Computed values

At the r2SCAN level, Ti₄SiC₂Sb (P6̄m2) shows an electronic DOS at the Fermi energy of 0.47 per eV per atom.